Calculated properties

r2SCAN gives Sc4AgS2 (space group Cmcm, orthorhombic) a volume per atom of 20 Å³ per atom.

r2SCAN+rVV10 gives C6H13InO3 (space group P1, triclinic) an average net Bader charge per In atom of 1.52 e, an average net Bader charge per H atom of 0.02 e, an average net Bader charge per C atom of 0.31 e and an average net Bader charge per O atom of -1.22 e.

r2SCAN predicts that HgCd2O2Cl2 (space group C2/m, monoclinic) has a volume per atom of 20 Å³ per atom.

r2SCAN+rVV10 gives the 119Sn Mössbauer spectrum of Sn3Se2S2 (space group C2/m, monoclinic) a mean isomer shift δ with respect to CaSnO3 or SnO2 of 2.66 mm/s.

r2SCAN gives VCu4Zn5 (space group P4/mmm, tetragonal) an elastic constant C11 of 200 GPa, an elastic constant C12 of 68.1 GPa, an elastic constant C13 of 122 GPa, an elastic constant C33 of 152 GPa, an elastic constant C44 of 99.9 GPa and an elastic constant C66 of 36.2 GPa.

r2SCAN+rVV10 gives HgIrBr6 (space group C2/m) a ρλ along the worst axis of 807 ×10⁻¹⁶ Ω m².

r2SCAN predicts that TaIr (space group P21/m, monoclinic) has an absorption cross section per unit volume of a small sphere in water from 400 to 700 nm of 9.4 μm²/μm³ and an absorption cross section per unit volume of a small sphere in water from 700 to 1350 nm of 4.9 μm²/μm³.

r2SCAN predicts that the 99Ru Mössbauer spectrum of Sr4Ru3O10 (space group I4/mmm, tetragonal) has an average isomer shift relative to Ru metal of -0.30 mm/s.

r2SCAN gives Sc2Mg3 (space group R-3m, rhombohedral) an imaginary dielectric function ε2 (interband only) at 3 eV of 7.4 and an imaginary dielectric function ε2 (interband only) at 5 eV of 4.0.

r2SCAN gives Sc6C2SeS3 (space group C2/m) a shear modulus of 80.4 GPa, an E of 195 GPa, a Poisson's ratio (μ) of 0.21, a D_calc of 3.92 g cm⁻³, an inverse volume compressibility of 112 GPa and a universal elastic anisotropy index of 0.10.

r2SCAN gives SrScPt2Zn2 (space group P-3m1, trigonal) an absorption cross section per unit volume of a small sphere in water from 400 to 700 nm of 20 μm²/μm³ and an absorption cross section per unit volume of a small sphere in water from 700 to 1350 nm of 5.7 μm²/μm³.

r2SCAN predicts that Ba2IrO5 (space group Pnma, orthorhombic) has a shear modulus of 48.4 GPa, an E of 123 GPa, a Poisson's ratio (μ) of 0.27, a D_calc of 7.53 g cm⁻³, an inverse volume compressibility of 88.8 GPa and a universal elastic anisotropy index of 0.07.

r2SCAN+rVV10 predicts that Tl5GaCl6 (space group C2/m, monoclinic) has a main component Vzz of the EFG tensor at Ga of 0.86 ×10²¹ V/m², a gallium electric field gradient (EFG) asymmetry parameter of 0.05, a size of the Ga NMR quadrupolar coupling CQ of 3.56 MHz and a highest ν_NQR(Ga) of 1.78 MHz.

r2SCAN predicts that SrAuScS3 (space group P21/m, monoclinic) has a real part of the dielectric constant at a wavelength of 633 nm of 6.5 and an imaginary part of the dielectric constant at a wavelength of 633 nm of 3.4.

r2SCAN predicts that Sc2NiPdC (space group P4/mmm) has a partial DOS of Sc 3d states at EF per eV and Sc atom of 0.46, a partial DOS of Ni 3d states at EF per eV and Ni atom of 0.57, a partial DOS of Pd 4d states at EF per eV and Pd atom of 0.10 and a partial DOS of C 2p states at EF per eV and C atom of 0.25.

r2SCAN gives Ca2YPt7P3 (space group I-4m2, tetragonal) (remark: metallic, and in good metals electrons carry most of the heat) a Pugh's ratio B/G of 2.91, a longitudinal wave speed cL of 4.37 km/s, a speed of sound (transverse waves) of 2.12 km/s, an average sound speed v_avg of 2.38 km/s, a θD of 273 K and a theoretical minimum κL of 0.71 W/(m·K).

r2SCAN+rVV10 predicts that K2PtCl3F (space group Amm2) has an E_above_hull of 34 meV per atom, a cohesive energy (E_coh) of 3.62 eV/atom, a D_calc of 3.88 g cm⁻³ and an E_form (SOC) of -1.785 eV/atom.

r2SCAN+rVV10 shifted to the HSE06 gap gives CsTlCeCl6 (space group P-31c, trigonal) a refractive index n (λ → ∞) of 1.77, an ε∞ of 3.15, a refractive index at a wavelength of 589 nm of 1.87, a long-wavelength Δn of 0.075, a birefringence value (Δn) at λ = 589 nm of 0.121 and a direct absorption onset at α = 1 μm⁻¹ of 2.76 eV.

r2SCAN gives Pd8InP2 (space group C2/m, monoclinic) an elastic constant C46 of -7.3 GPa.

HSE06 predicts that InV(BF4)F2 (space group P1, triclinic) has a calculated lowest direct bandgap of 3.49 eV.

r2SCAN gives BaHg2 (space group P6/mmm, hexagonal) an elastic constant C11 of 54.3 GPa, an elastic constant C12 of 37.6 GPa, an elastic constant C13 of 22.1 GPa, an elastic constant C33 of 20.7 GPa and an elastic constant C44 of 4.4 GPa.

r2SCAN+U predicts that Cs4RbNp3O12 (space group I4/mmm) has a size of the Rb NMR quadrupolar coupling CQ of 0.962 MHz and a highest ν_NQR(Rb) of 0.481 MHz.

r2SCAN gives AmZn5 (space group P6/mmm) a L* of 80, an a* value of 3, a CIELAB yellow-blue coordinate b* of -1 and a C* (CIELAB color) of 3.

r2SCAN gives Al10Si2O19 (space group Pm, monoclinic) an elastic constant C46 of 1.2 GPa.

r2SCAN+U+rVV10 shifted to the HSE06 gap gives vanadium tetrabromide (VBr4) (space group P-42m, tetragonal) a refractive index for 589 nm light polarised normal to the c axis of 2.04 and a c-axis refractive index at 589 nm of 2.21.

r2SCAN predicts that MoNi2Pt6 (space group C2/m, monoclinic) has a partial DOS of Mo 4d states at EF per eV and Mo atom of 0.90, a partial DOS of Ni 3d states at EF per eV and Ni atom of 0.91 and a partial DOS of Pt 5d states at EF per eV and Pt atom of 0.75.

r2SCAN gives TiRh2Pt5 (space group Pbam, orthorhombic) a free-carrier plasma energy without interband screening of 3.75 eV, a minimum Drude plasma frequency over polarization directions of 2.72 eV, a plasmonic FOM (−Re ε/Im ε) at 633 nm of 0.41, a solar absorptivity of the opaque material of 27 %, a visible light transmission (VLT) through a 10 nm film of 10 % and a spectral width of the indefinite-permittivity range of 0.00 eV.

r2SCAN gives WPd5Cu4 (space group P4/mmm) an average net Bader charge per W atom of 0.78 e, an average net Bader charge per Pd atom of -0.34 e and an average net Bader charge per Cu atom of 0.23 e.

r2SCAN+rVV10 gives RbTe6 (space group C2/c, monoclinic) a DOS at EF with SOC of 0.14 per eV per atom.

r2SCAN+rVV10 predicts that C22H24Er2O16 (space group P-1) has an elastic constant C24 of 4.8 GPa, an elastic constant C25 of 1.7 GPa, an elastic constant C26 of 6.3 GPa, an elastic constant C34 of -6.3 GPa, an elastic constant C35 of 5.8 GPa and an elastic constant C36 of -3.6 GPa.

r2SCAN predicts that LuFe2 (space group P63/mmc, hexagonal) has a closest Fe–Fe contact distance of 2.52 Å and a nearest-neighbour Lu–Fe distance of 3.00 Å.

r2SCAN gives Hf2SnN (space group R3m, rhombohedral) an imaginary dielectric function ε2 (interband only) at 0.5 eV of 33, an imaginary dielectric function ε2 (interband only) at 0.75 eV of 44, an imaginary dielectric function ε2 (interband only) at 1 eV of 33, an imaginary dielectric function ε2 (interband only) at 1.25 eV of 26, an imaginary dielectric function ε2 (interband only) at 1.5 eV of 20 and an imaginary dielectric function ε2 (interband only) at 2 eV of 18.